Calculated properties

* hexagonal ditantalum nitride (space group #162), under uniaxial strain of -1.2% in the [1$\bar{1}$00] direction: HSE12 calculated band gap 0.00 eV; vs experiment: unstrained Ta2N (hexagonal, P63/mmc): band gap = 0 eV (metallic, no gap)
* strontium titanium hydride (SrTiH$_4$) (space group #166), at 2 GPa: r2SCAN+SOC volume 10.4 Å³/atom
* SiGeS4 (space group P1): PBEsol+D3 (remark: doubtful: it includes the strain energy of another functional's geometry) formation energy -0.59 eV/atom
* Ti$_5$Cu$_3$Al$_2$ intermetallic (space group #156): EAM (force field) (remark: without LO-TO splitting) highest zone-center phonon frequency 284 cm-1
* MnFe$_2$Ni intermetallic (space group #123): PET-OMat-S (machine-learned potential) volume 11.1 Å³/atom
* SrScIr$_2$Ga$_2$ intermetallic (space group #164): r2SCAN volume 20.3 Å³/atom
* VAl2Fe (space group Cmme): r2SCAN calculated band gap 0.00 eV
* La$_2$Au$_6$In intermetallic (space group #225): vdW-DF-cx (remark: doubtful: it includes the strain energy of another functional's geometry) formation energy -0.48 eV/atom
* FePb$_4$S$_2$Te$_3$ (space group #107): PET-OMat-S (machine-learned potential) (remark: without LO-TO splitting) highest zone-center phonon frequency 206 cm-1
* ZnMoO4 (space group P2/c): B3PW91 calculated band gap 4.03 eV; vs experiment: band gap = 3.22 eV (wolframite)
* Ca$_3$Ag$_3$As$_2$Sb (space group #189): WC (remark: doubtful: it includes the strain energy of another functional's geometry) formation energy -0.79 eV/atom
* barium gallium telluride (Ba$_2$GaTe$_4$) (space group #11): optB88-vdW density of states within about 0.4 eV of the Fermi level 0.102 states/eV per atom
* Hf$_2$ReRh intermetallic (space group #123): LDA (remark: without LO-TO splitting) highest zone-center phonon frequency 201 cm-1
* CrMoSi$_3$C$_5$ (space group #160): r2SCAN volume 11.1 Å³/atom
* W2Cr3N5 (space group P-6m2): SCAN density of states within about 0.2 eV of the Fermi level 0.812 states/eV per atom
* Hf$_3$Co$_3$GeSi$_2$ (space group #174): r2SCAN density 10.80 g/cm³, mean distance to the nearest neighbour 2.498 Å, lattice constant a 6.263 Å, lattice constant c 3.805 Å, mean distance from the Hf site to its 15 nearest neighbours 2.929 Å
* ordered SrHf$_{0.5}$Ti$_{0.5}$O$_3$ (space group #87): SG4 (remark: doubtful) hole mass (harmonic mean over directions) 1.726 m_e
* Sb$_2$RuFeO$_6$ (space group #8), under uniaxial strain of -1.5% in the [100] direction: r2SCAN net magnetic moment 0.60 μB/atom
* Ta$_2$WCo$_5$ intermetallic (space group #47), at 8 GPa: r2SCAN lattice constant a 3.586 Å, lattice constant b 3.616 Å, lattice constant c 7.528 Å, density 14.30 g/cm³, mean distance to the nearest neighbour 2.524 Å, shortest distance from Co to its first shell of neighbours 2.503 Å
* AgIn$_2$AsS$_2$ (space group #119): PET-MAD-S 1.6+D3(BJ) (machine-learned potential) formation energy -0.51 eV/atom
* VMnFeGa (space group P4222): PBEsol+DMFT largest lasting moment of a d shell in the paramagnet 0.868 μB, largest instantaneous moment of a d shell 2.104 μB, mass enhancement of the quasiparticles 1.720
* ZrMo$_3$S$_2$Te$_6$ (space group #156): r2SCAN+rVV10 density of states within about 0.4 eV of the Fermi level 0.340 states/eV per atom
* ordered In$_{0.2}$Al$_{0.8}$P$_{0.2}$Sb$_{0.8}$ (space group #160): sX-LDA calculated band gap 0.00 eV
* Mg4TiSnO8 (space group P-1), -1% biaxial strain in the (001) plane: rigid-ion Morse (force field) volume 12.2 Å³/atom